Simulation summary

1. Th4Os3 (I-43d): r2SCAN magnetic moment 0.00 μB per atom
2. P3H12IBr2 (R-3c): r2SCAN+rVV10 magnetic moment 0.00 μB per atom
3. Li2CaAl (Fm-3m): PBE magnetic moment 0.00 μB per atom
4. Tm2PtO2S2Cl2 (P-3m1): vdW-DF-cx (remark: 4f moments left out) magnetic moment 0.00 μB per atom
5. PdBe5 (F-43m): r2SCAN magnetic moment 0.00 μB per atom
6. Pb2MoO5 (Cc): r2SCAN magnetic moment 0.00 μB per atom
7. CaPdN (P4/mmm): r2SCAN+rVV10 magnetic moment 0.00 μB per atom
8. LiMgGe (F-43m): PBEsol magnetic moment 0.00 μB per atom
9. LiNi2FeO4 (I-4m2): r2SCAN+U magnetic moment 0.00 μB per atom
10. ZrCuSi (I4/mmm): r2SCAN magnetic moment 0.00 μB per atom
11. RhPb2 (I4/mmm): r2SCAN+rVV10 magnetic moment 0.13 μB per atom
12. Cu4Be3Al (Im-3m): r2SCAN magnetic moment 0.00 μB per atom